According to optB88-vdW//rev-vdW-DF2, the reaction OBO* → BO* + O* on Ru(0001) (remark: not checked against measurements) has a reaction energy E$_{rxn}$, non-interacting separate adsorbates of 0.14 eV.

According to RPBE//rev-vdW-DF2, the reaction TiBr3* → TiBr2* + Br* on Si-terminated C54-TiSi2(111) (remark: this method puts whole depositions too far uphill) has a reaction energy E$_{rxn}$, non-interacting separate adsorbates of -0.25 eV.

According to rev-vdW-DF2, the reaction Pt(MeCp)(CH3)2* → Pt(CH3)2* + (MeCp)* on Pt(111) (remark: this method puts whole depositions too far uphill) has a reaction energy E$_{rxn}$, non-interacting separate adsorbates of -0.35 eV.

According to RPBE//rev-vdW-DF2, the dissociation of adsorbed CH$_3$CH(CH$_3$)NC(CH$_3$)NC(CH$_3$)CH$_3$ into adsorbed CH$_3$CH(CH$_3$)NC(CH$_3$)NC(CH$_2$)CH$_3$ and H on the Co/Si-terminated CoSi(100) surface (remark: not checked against measurements) has a reaction energy E$_{rxn}$, non-interacting separate adsorbates of -0.32 eV.

According to r2SCAN+rVV10//rev-vdW-DF2, the bond scission of adsorbed PF$_3$ that gives PF$_2$* and F* on rhodium (211) (remark: not checked against measurements; the slab's lower magnetic state isn't used) has a reaction energy E$_{rxn}$, non-interacting separate adsorbates of -0.17 eV.

According to rev-vdW-DF2, the elementary step RuH(PF$_3$)$_2$* → Ru(PF$_3$)$_2$* + H* on the Ru/Si-terminated (110) surface of RuSi in the CsCl structure type (remark: this method puts whole depositions too far uphill) has a reaction energy E$_{rxn}$, non-interacting separate adsorbates of 0.27 eV.

At the r2SCAN+rVV10//rev-vdW-DF2 level, the reaction BN* → B* + N* on Al/Ir-terminated IrAl(110) (remark: not checked against measurements) shows a reaction energy E$_{rxn}$, non-interacting separate adsorbates of 0.63 eV.

According to HSE06-D3(BJ)//r2SCAN+rVV10, the reaction O-H* + SiH(NMe2)3 → O-SiH(NMe2)2* + HNMe2 (SiH(NMe2)3 = tris(dimethylamino)silane) at a full inhibitor layer of (dimethylamino)trimethylsilane (bound by SiMe3(NMe2) + H* → SiC3H9* + C2H7N; 2.8 per nm²), less one molecule per cell, on amorphous SiO$_2$ with 4.1 OH per 100 Å² of surface (slab cell with a surface area of 1.45 nm²) (remark: not checked against measurements; one patch of a glass that a learned potential made; the by-product is still bonded; the slab has a lower form) has a relative energy of the intermediate still holding the byproduct (separated reactants = 0) of 0.02 eV.

At the rev-vdW-DF2 level, the reaction C2H4* → 2 CH2* on Si-terminated MnP-type RhSi(011) (axes b < a < c) (remark: not checked against measurements) shows a reaction energy E$_{rxn}$, non-interacting separate adsorbates of 0.51 eV.

According to RPBE//r2SCAN+rVV10, the etch step *MoCl2 + *Cl → MoCl3(g) (the Mo is an adatom, and takes Cl from the terrace) on Mo(110) with 0.9×10¹⁴ cm⁻² Cl adsorbed on the terrace (A = 1.12 nm² per surface cell) (remark: not checked against measurements; other bonds change too) has a reaction energy with the adsorbed products as the final state of 0.36 eV.

At the r2SCAN+rVV10 level, the reaction [C4H10O3P]H* + Hf(NMe2)4 → [C4H10O3P]Hf(NMe2)3* + HNMe2 (Hf(NMe2)4 = tetrakis(dimethylamido)hafnium) at a full inhibitor layer of butylphosphonic acid (bound by BuPO3H2 + OH* → PC4H10O3* + H2O; 4.5 per nm²), less one molecule per cell, on hydroxylated m-ZrO$_2$(-111) slab carrying 4.5 bridging OH per nm² (slab cell with a surface area of 1.33 nm²) (remark: not checked against measurements; a chelated product may be lower; the reference layer relaxed to a lower form) shows an energy change of reaction from isolated reactants to adsorbed products of -2.03 eV and a reaction energy to the fully separated products, referenced to the separated reactants of -1.16 eV.

According to RPBE//rev-vdW-DF2, SiCl$_3$F* → SiCl$_3$* + F* on the Si-terminated tetragonal WSi$_2$(112) surface (remark: not checked against measurements) has a reaction energy E$_{rxn}$, non-interacting separate adsorbates of -1.25 eV.

At the rev-vdW-DF2 level, CH$_2$NC(a) → CH$_2$(a) + CN(a) at the Si-terminated CoSi$_2$(111) surface (remark: not checked against measurements) shows a reaction energy E$_{rxn}$, non-interacting separate adsorbates of -0.17 eV.

At the r2SCAN+rVV10//rev-vdW-DF2 level, AlH(CH$_3$)I* → AlH(CH$_3$)* + I* on the Al-terminated θ-CuAl$_2$(001) surface (remark: this method puts whole depositions too far uphill) shows a reaction energy E$_{rxn}$, non-interacting separate adsorbates of 0.05 eV.

At the rev-vdW-DF2 on r2SCAN+rVV10 geometries level, the reaction Si-CH3 + H2O → Si-OH + CH4 of one molecule with one Si-CH3 bond in hydrogenated amorphous silicon carbide (SiC:H) with 42% H (modelled as Si40C44H60) (at one 1.89 Å bond picked for a low product, with the attacked Si bonded to 3 C and 1 Si, and the leaving C to 3 H and 1 Si at angles of 107°, 107° and 119° to the bond) (remark: the same calculation in r2SCAN+rVV10 missed its lab check on reaction energies; the glass is a bond-switching model) shows an energy of reaction (referenced to the free gas and pristine glass, with the byproduct desorbed to the gas phase, negative when favorable) of -1.26 eV.

At the optB88-vdW//rev-vdW-DF2 level, the reaction CoHCl* → CoCl* + H* on Al/Co-terminated CoAl(110) (remark: this method puts whole depositions too far uphill; the program warned about an electronic state) shows a reaction energy E$_{rxn}$, non-interacting separate adsorbates of -0.31 eV.

According to r2SCAN+rVV10//rev-vdW-DF2, the dissociation of adsorbed Ti(CH$_3$NCH$_2$) into adsorbed Ti and adsorbed CH$_3$NCH$_2$ on the Al-terminated Al$_3$Ti(110) surface (remark: this method puts whole depositions too far uphill) has a reaction energy E$_{rxn}$, non-interacting separate adsorbates of 1.27 eV.

At the rev-vdW-DF2//r2SCAN+rVV10 level, the reaction Hf(NMe2)4 → Hf(NMe2)3* + NMe2* (Hf(NMe2)4 = tetrakis(dimethylamido)hafnium) on (2×1) oxygen-covered W(110) surface (½ ML in threefold sites) (slab cell with a surface area of 1.13 nm²) (remark: not checked against measurements) shows an energy change of reaction from isolated reactants to adsorbed products of -2.67 eV.

According to rev-vdW-DF2 on r2SCAN+rVV10 geometries, the reaction Si-O + NH3 → Si-NH2 + H-O of one molecule with one Si-O bond in amorphous organosilicate dielectric (SiCOH) containing one -CH3 group per silicon atom (simulated as Si$_{22}$C$_{22}$O$_{33}$H$_{66}$) (minimum from a search over such bonds) (remark: the same calculation in r2SCAN+rVV10 missed its lab check on reaction energies; the glass is a bond-switching model) has a product-state energy with the free molecule plus empty glass as the zero of energy (negative = more stable) of -0.13 eV.

At the rev-vdW-DF2 level, bond cleavage in adsorbed AlH$_2$(N(CH$_3$)$_3$) yielding the adsorbates AlH$_2$ and N(CH$_3$)$_3$ on aluminum-terminated RuAl(100) (remark: this method puts whole depositions too far uphill) shows a reaction energy E$_{rxn}$, non-interacting separate adsorbates of -0.20 eV.

At the rev-vdW-DF2 on r2SCAN+rVV10 geometries level, the reaction Hf-O + H2O → Hf-OH + H-O of one molecule with one Hf-O bond in Hf$_2$Si$_2$O$_5$N$_2$ glass (one representative bond, d(Hf–O) = 2.11 Å, attacked Hf bound to 4 O + 2 N, leaving O to 1 Si + 2 Hf, angles to the bond at O = 97°, 100°) (remark: the same calculation in r2SCAN+rVV10 missed its lab check on reaction energies; a learned potential made the glass; other bonds change too; the search is unsure in glasses with a metal; the attacked bond doesn't fully break) shows a product-state energy with the free molecule plus empty glass as the zero of energy (negative = more stable) of 0.16 eV.

According to RPBE//rev-vdW-DF2, decomposition of adsorbed SiCl$_3$N(CH$_3$)$_2$ to adsorbed N(CH$_3$)$_2$ and adsorbed SiCl$_3$ on Ni/Si-terminated NiSi(111) (remark: not checked against measurements) has a reaction energy E$_{rxn}$, non-interacting separate adsorbates of -1.31 eV.

According to RPBE//rev-vdW-DF2, Al* + TaCl$_5$* → AlCl* + TaCl$_4$* on Al-terminated Al$_3$Ta(110) (remark: this method puts whole depositions too far uphill; the program warned about an electronic state) has a reaction energy E$_{rxn}$, non-interacting separate adsorbates of -0.69 eV.

According to optB88-vdW//rev-vdW-DF2, the elementary step *Ti(NH$_3$)Cl → *Ti(HCl)(NH$_2$) on the N/Ti-terminated (100) surface of TiN (remark: this method puts whole depositions too far uphill) has a reaction energy E$_{rxn}$, non-interacting separate adsorbates of 1.61 eV.

At the r2SCAN on r2SCAN+rVV10 geometries level, the reaction Si-C + HF → Si-F + H-C of one molecule with one Si-C bond in hydrogenated amorphous silicon carbonitride (a-SiCN:H, 21 at.% H, Si$_{46}$N$_{32}$C$_{26}$H$_{28}$ cell) (for cleavage of one typical Si–C bond of length 1.91 Å, Si center bound to 2 N and 2 C, departing C bound to 4 Si, angles at C of 98°, 118° and 137° to the bond) (remark: the same calculation in r2SCAN+rVV10 missed its lab check on reaction energies; the glass is a bond-switching model; other bonds change too; this glass's gap and easiest reactions may be those of defects) shows a product-state energy with the free molecule plus empty glass as the zero of energy (negative = more stable) of -0.29 eV.

At the HSE06-D3(BJ)//r2SCAN+rVV10 level, the reaction [C2H3O2]* + MoCl5 → Cl* + [C2H3O2]MoCl4* at a full inhibitor layer of acetic acid (bound by AcOH + OH* → C2H3O2* + H2O; 5.7 per nm²) on wurtzite CoO(0001) with 5.7 bridging OH per nm² (a model of cobalt's native oxide) (1.40 nm² cell) (remark: not checked against measurements; its electronic state is in doubt; other bonds change too) shows an energy change of reaction from isolated reactants to adsorbed products of -0.18 eV.

At the HSE06-D3(BJ)//r2SCAN+rVV10 with a ωB97M-V cluster correction level, the etch step (*Ge)(*Si)SiCl2 → the surface without it + SiCl2(g) (SiCl2 leaving; once the site has reacted with 1 HCl) on 2×1-reconstructed Si$_{0.5}$Ge$_{0.5}$(100) surface, one Cl per dimer atom (A = 1.22 nm² per surface cell) (remark: r2SCAN+rVV10 missed its lab check on desorption; includes the strain of a crowded layer; one random arrangement of the alloy) shows a ΔE to the separated products of 3.02 eV.

At the ωB97M-V//r2SCAN+rVV10 level, the reaction Ga(CH3)3(g) → Ga(CH3)2* + CH3* (dissociative adsorption; Ga(CH3)2 goes to the As atom and CH3 to the Ga atom) at two bonded surface atoms (bare Ga and bare As) on clean GaAs (110) (lateral cell area of 1.35 nm²) (remark: not checked against measurements) shows a reaction energy with the separated reactants as the zero of energy, to the product of -1.48 eV.

At the r2SCAN+rVV10//rev-vdW-DF2 level, Ta(CH$_2$)(CH$_3$)$_2$Cl$_2$(a) → Ta(CH$_3$)$_2$Cl$_2$(a) + CH$_2$(a) at the Si-terminated TaSi$_2$(10-12) surface (remark: this method puts whole depositions too far uphill; the surface itself rearranges) shows a reaction energy E$_{rxn}$, non-interacting separate adsorbates of -0.19 eV.

According to RPBE//rev-vdW-DF2, the bond scission of adsorbed CH$_3$CO that gives CH$_3$C* and O* on copper (111) (remark: not checked against measurements) has a reaction energy E$_{rxn}$, non-interacting separate adsorbates of 1.09 eV.

According to optB88-vdW//rev-vdW-DF2, the reaction CH3CH2CH2* → CH3CH2CH* + H* on Sc/Si-terminated ScSi(010) (axes c < a < b) (remark: not checked against measurements; the program warned about an electronic state) has a reaction energy E$_{rxn}$, non-interacting separate adsorbates of 0.77 eV.

At the r2SCAN+rVV10//rev-vdW-DF2 level, SiCl$_2$N(CH$_3$)$_2$* → SiClN(CH$_3$)$_2$* + Cl* on the Si-terminated tetragonal MoSi$_2$(112) surface (remark: not checked against measurements) shows a reaction energy E$_{rxn}$, non-interacting separate adsorbates of -0.10 eV.